crystal; space group; functional; remark; surface energy [J/m²]
(10-15)-oriented Mo2Tc2C3 surface; P-6m2, No. 187; r²SCAN; -; 3.5
(311)-oriented Li6O2Te surface; Fd-3m, No. 227; r²SCAN; -; 0.7
(111)-oriented LaY3Hf2Ta2N10 surface; P1, No. 1; r²SCAN; may be polar; 1.6
(021)-oriented LiCd2AlSiP4 surface; C2, No. 5; r²SCAN; -; 0.8
(11-20)-oriented Ba3TiSnS7 surface; P6_3, No. 173; r²SCAN; -; 0.5
(210)-oriented CaSnSe2 surface; P4/mmm, No. 123; r2SCAN+rVV10; -; 0.6
(110)-oriented Cu2GeTeSe2 surface; Cc, No. 9; r2SCAN+rVV10; -; 0.5
(010)-oriented HfNb2C3 surface; Immm, No. 71; r²SCAN; -; 1.7